DFT results

Y2PtAg [P4/mmm], (110) surface, 9.9 Å film | SCAN+rVV10 | theoretical band gap E_g: 0.0 eV
(11-20) C4Nb2TaW surface [R3m], 4.7 Å film | r2SCAN+SOC | electronic DOS in a window of about ±0.2 eV centered on the Fermi energy: 0.532 states/eV per atom
(100) BiHf2SbTi2 surface [I4mm], 5.9 Å film | HSE06 hybrid DFT (remark: doubtful: the cells may differ in a second way, such as a distortion that only some of them made, so their differences needn't come from the stated change) | WF: 3.9 eV
Ti4AlC3 [P63/mmc], B substituting for C (site 1 of 2), 5.56% B | r2SCAN meta-GGA | cell parameter a: 3.079 Å | lattice parameter c: 23.61 Å | average distance from the dopant site to its 6 nearest neighbors: 2.187 Å | change in average atomic volume: 0.561 %
Sn2Ge4SeTe5 [Pm], neutral Sn interstitial, 48-atom cell, from the pure elements | SCAN+rVV10 (remark: doubtful: it includes the strain energy of another functional's geometry) | formation energy E_f: 0.7 eV
BrIO2Y2 [P4mm] | r2SCAN+D3(BJ) | V/N: 22 Å3/atom
Al2Mg2S2Se3 [P-3m1], 2D form, 1 layer | DFT-LDA | energy of cleavage: 0.1 J m-2
zero-dimensional perovskite Br6Cs4Pb, point defect Au_{Pb}, 1 in 4 | PBEsol+D3 (remark: doubtful: it includes the strain energy of another functional's geometry) | energy of substitution: 3.5 eV
Al6C3N2 [R-3m], point defect Ir_{Al} (next to 1 N), 1 in 24 | MACE-MPA-0+D3(BJ) (machine-learned potential) | energy of substitution: 2.7 eV
CoHfO8Sr4 [Cmmm], point defect Va_{O}^{×} (next to 1 Co), 28-atom cell | r2SCAN meta-GGA | net spin magnetic moment per cell: 6 μ_B | maximum local spin moment: 3.006 μ_B
MgTe [R-3m], point defect Va_{Te}^{×}, 28-atom cell, Mg-rich | r2SCAN+D3(BJ) | formation energy E_f: 1.8 eV
Si2Ta [P3212], point defect Mo_{Si}, 1 in 18 | HSE06 hybrid DFT (remark: doubtful: it includes the strain energy of another functional's geometry) | energy of substitution: 2.5 eV